First-principles data

When Na4Sb3Br3 (No. 8) is calculated with MACE-MPA-0 (machine-learned potential), the volume per atom is 35.6 Å3/atom.